Computed values

With HSE06@PBE, we obtain for SrCaHf₂O₆ in #123 (pressurized to 3 GPa) a computed bandgap energy of 5.56 eV.